DFT results

compound	symmetry	theory	result
triclinic vanadium oxide (V$_{9}$O$_{22}$)	P1, triclinic	r2SCAN+U	electrons per atom (filled shells, V 3d) 2.9; band centre from the valence band top (filled shells, V 3d) -4.57 eV; electrons per atom (filled shells, O 2p) 4.7; band centre from the valence band top (filled shells, O 2p) -3.81 eV
orthorhombic La$_{3}$CuZn intermetallic	Cmcm, orthorhombic	r²SCAN	electrons per atom (filled shells, La 5d) 2.4; band centre from the Fermi level (filled shells, La 5d) -1.42 eV; electrons per atom (filled shells, La 4f) 0.1; band centre from the Fermi level (filled shells, La 4f) -1.02 eV; electrons per atom (filled shells, Cu 3d) 9.7; band centre from the Fermi level (filled shells, Cu 3d) -2.88 eV
tetragonal lanthanum magnesium rhodium antimonide (La$_{2}$MgRh$_{3}$Sb$_{4}$)	P$\bar{4}$m2, tetragonal	r²SCAN	electrons per atom (filled shells, La 5d) 2.2; band centre from the Fermi level (filled shells, La 5d) -2.48 eV; electrons per atom (filled shells, La 4f) 0.2; band centre from the Fermi level (filled shells, La 4f) -1.59 eV; electrons per atom (filled shells, Rh 4d) 8.5; band centre from the Fermi level (filled shells, Rh 4d) -2.54 eV
Cu2HfIn	Fm-3m	r²SCAN	electrons per atom (filled shells, Cu 3d) 9.7; band centre from the Fermi level (filled shells, Cu 3d) -3.93 eV; electrons per atom (filled shells, Hf 5d) 3.4; band centre from the Fermi level (filled shells, Hf 5d) -2.93 eV; electrons per atom (filled shells, In 5s) 1.1; band centre from the Fermi level (filled shells, In 5s) -7.24 eV
rhombohedral calcium magnesium tungsten oxide (CaMg$_{2}$WO$_{6}$)	R3, rhombohedral	r²SCAN	electrons per atom (filled shells, W 5d) 3.0; band centre from the valence band top (filled shells, W 5d) -4.22 eV; electrons per atom (filled shells, O 2p) 5.2; band centre from the valence band top (filled shells, O 2p) -2.03 eV
orthorhombic silver gold telluride (AgAuTe$_{2}$)	Immm, orthorhombic	r2SCAN+rVV10	electrons per atom (filled shells, Ag 4d) 9.8; band centre from the Fermi level (filled shells, Ag 4d) -4.86 eV; electrons per atom (filled shells, Au 5d) 9.6; band centre from the Fermi level (filled shells, Au 5d) -5.18 eV; electrons per atom (filled shells, Te 5s) 1.9; band centre from the Fermi level (filled shells, Te 5s) -11.68 eV
orthorhombic Mn$_{2}$O$_{3}$F	Amm2, orthorhombic	r2SCAN+U	electrons per atom (filled shells, Mn 3d) 4.8; band centre from the Fermi level (filled shells, Mn 3d) -4.54 eV; electrons per atom (filled shells, O 2p) 5.0; band centre from the Fermi level (filled shells, O 2p) -3.75 eV; electrons per atom (filled shells, F 2p) 5.6; band centre from the Fermi level (filled shells, F 2p) -5.76 eV
tetragonal NbRuRhSn intermetallic	I$\bar{4}$m2, tetragonal	r²SCAN	electrons per atom (filled shells, Sn 5s) 1.2; band centre from the Fermi level (filled shells, Sn 5s) -9.14 eV; electrons per atom (filled shells, Sn 5p) 2.7; band centre from the Fermi level (filled shells, Sn 5p) -4.43 eV
cubic vanadium platinum antimonide (V$_{6}$PtSb)	Pm$\bar{3}$, cubic	r²SCAN	electrons per atom (filled shells, V 3d) 4.0; band centre from the Fermi level (filled shells, V 3d) -1.68 eV; electrons per atom (filled shells, Pt 5d) 8.7; band centre from the Fermi level (filled shells, Pt 5d) -4.52 eV; electrons per atom (filled shells, Sb 5s) 1.5; band centre from the Fermi level (filled shells, Sb 5s) -11.20 eV
tetragonal Nb$_{3}$Mo$_{4}$ intermetallic	I4/mmm, tetragonal	r²SCAN	electrons per atom (filled shells, Nb 4d) 4.1; band centre from the Fermi level (filled shells, Nb 4d) -2.20 eV; electrons per atom (filled shells, Mo 4d) 5.2; band centre from the Fermi level (filled shells, Mo 4d) -2.20 eV
orthorhombic Ca$_{2}$Au$_{3}$Ga$_{4}$ intermetallic	Cmce, orthorhombic	r²SCAN	electrons per atom (filled shells, Au 5d) 9.6; band centre from the Fermi level (filled shells, Au 5d) -5.24 eV; electrons per atom (filled shells, Ga 4s) 1.4; band centre from the Fermi level (filled shells, Ga 4s) -6.30 eV; electrons per atom (filled shells, Ga 4p) 2.5; band centre from the Fermi level (filled shells, Ga 4p) -3.16 eV
rhombohedral thallium praseodymium telluride (TlPrTe$_{2}$)	R$\bar{3}$m, rhombohedral	r2SCAN+rVV10	electrons per atom (filled shells, Te 5p) 4.5; band centre from the valence band top (filled shells, Te 5p) -2.46 eV
triclinic Rb$_{2}$Co(H$_{2}$P$_{2}$O$_{7}$)$_{2}$·2H$_{2}$O	P$\bar{1}$, triclinic	r2SCAN+U	electrons per atom (filled shells, Rb 4p) 6.0; band centre from the valence band top (filled shells, Rb 4p) -9.07 eV; electrons per atom (filled shells, Co 3d) 7.2; band centre from the valence band top (filled shells, Co 3d) -1.96 eV; electrons per atom (filled shells, H 1s) 0.4; band centre from the valence band top (filled shells, H 1s) -7.99 eV
LaInSe2	Amm2	r2SCAN+rVV10	electrons per atom (filled shells, Se 4p) 4.5; band centre from the valence band top (filled shells, Se 4p) -3.66 eV
trigonal RhPt$_{2}$Ga$_{2}$ intermetallic	P$\bar{3}$m1, trigonal	r²SCAN	electrons per atom (filled shells, Rh 4d) 8.4; band centre from the Fermi level (filled shells, Rh 4d) -2.31 eV; electrons per atom (filled shells, Pt 5d) 9.0; band centre from the Fermi level (filled shells, Pt 5d) -3.52 eV; electrons per atom (filled shells, Ga 4s) 1.1; band centre from the Fermi level (filled shells, Ga 4s) -7.71 eV
triclinic Fr$_{3}$SbH$_{2}$	P$\bar{1}$, triclinic	r2SCAN+rVV10	electrons per atom (filled shells, Sb 5s) 1.7; band centre from the valence band top (filled shells, Sb 5s) -7.77 eV; electrons per atom (filled shells, Sb 5p) 4.3; band centre from the valence band top (filled shells, Sb 5p) -0.77 eV; electrons per atom (filled shells, H 1s) 1.4; band centre from the valence band top (filled shells, H 1s) -2.84 eV